DFT results

- BiSbSe2Te, 2D form: DFT-PBE (remark: doubtful: the cell and its end members may not have kept one structure) alloy formation energy referenced to the corresponding Bi2Se2Te and Sb2Se2Te sheets -1.316 meV/atom
- BiSb3Se4Te2, 2D form: DFT-PBE alloy formation energy referenced to the corresponding Bi2Se2Te and Sb2Se2Te sheets -0.335 meV/atom
- BiSb5Se6Te3, 2D form: MACE-MPA-0 (machine-learned potential) (remark: doubtful: the cell and its end members may not have kept one structure) alloy formation energy referenced to the corresponding Bi2Se2Te and Sb2Se2Te sheets -2.864 meV/atom